First-principles data

We ran DFT-r2SCAN on CuNi9Ta2 (#123) and found that its volume is 11.6 Å³ per atom.

When Nd3KTe4 (#166) is calculated with r2SCAN+rVV10, the density is 5.98 g/cm³, the energy above competing phases is 1 meV/atom and the states at Fermi level is 0.41 per eV per atom.

We ran r2SCAN+rVV10 on Sc4Se3S2 (C2/m) and found that its volume is 21.2 Å³ per atom.

We ran DFT-r2SCAN on InZnGeAs3(5 1 -2) surface (#8) and found that its surface energy is 0.63 J/m².

When ordered Mg0.25Hg0.25Zn0.5S (#82) (temperature: 300) is calculated with Boltzmann equation in the hybrid HSE06, the mean lattice thermal conductivity at 300 K by the Boltzmann equation in HSE06 is 4.32 W/(m K), the lattice thermal conductivity in HSE06 at 300 K in the worst direction is 3.93 W/(m K), the ratio of the best direction's lattice thermal conductivity to the worst's at 300 K by the Boltzmann equation in HSE06 is 1.15, the mean width of the phonons, as a share of their frequency, at 300 K by the Boltzmann equation in HSE06 is 1.80 % and the share of the lattice thermal conductivity that is tunnelling between modes at 300 K by the Boltzmann equation in HSE06 is 2.57 %.

We ran DFT-r2SCAN on AlFe5Mn2(1 1 2) surface (#139) and found that its surface energy is 2.34 J/m².

When NiSeO4 (Cmcm) is calculated with Boltzmann equation in r2SCAN+U, the share of the lattice thermal conductivity that is tunnelling between modes at 300 K by the Boltzmann equation in r2SCAN+U is 2.26 % and the mean width of the phonons, as a share of their frequency, at 300 K by the Boltzmann equation in r2SCAN+U is 1.64 %.

When the (110) surface of NiWO4 (P2/c) is calculated with DFT-r2SCAN, the surface energy is 0.99 J/m².